Formula & Symmetry & System & Method & Remark & Step formation energy per period [meV] & Step formation energy per length [meV/Å] \\
\hline
Ni & Fm-3m & open step along [11-2] on the (111) surface, unreconstructed, one layer high, from the vicinal (132) surface with terraces 4.9 Å wide & r2SCAN+rVV10 on rescaled PBEsol geometries & this method missed its lab check & 902 & 212.2 \\
platinum & Fm-3m, No. 225 & step running along the [011] direction on the (100) facet, no reconstruction, monolayer-high, from the (11 -1 1) vicinal surface with 15.2 Å wide terraces & PBEsol & the same calculation in r2SCAN+rVV10 missed its lab check; not converged with the slab's thickness or the k-mesh & 39 & 13.9 \\